- monoclinic CuInTiS3 (space group P21/m): r²SCAN mean atomic volume 20.2 Å³ per atom
- GaSnMoO6 (space group P42nm): r2SCAN+U average vibrational frequency of the gallium atoms 221 cm⁻¹, average vibrational frequency of the tin atoms 209 cm⁻¹, average vibrational frequency of the molybdenum atoms 261 cm⁻¹, average vibrational frequency of the oxygen atoms 470 cm⁻¹